{"compound": "tetragonal La2MgNTl", "space_group": "P4/mmm, #123", "method": "PBEsol", "density of states N(E) averaged over approximately EF ± 0.4 eV [states/eV per atom]": 0.469}
{"compound": "rhombohedral STeW", "space_group": "R3m, #160", "system": "at 1 GPa", "method": "PET-MAD-S 1.6+D3(BJ) (machine-learned potential)", "atomic volume [Å^3/atom]": 21}
{"compound": "K2SeI4", "space_group": "I4/mmm", "method": "HSE06", "calculated smallest valence-to-conduction band gap at the same k-point [eV]": 2.295}
{"compound": "Ba3Ga2O6", "space_group": "I4/mmm", "method": "PET-MAD-S 1.6 (machine-learned potential)", "remark": "without LO-TO splitting", "ω_max(Γ) [1/cm]": 605}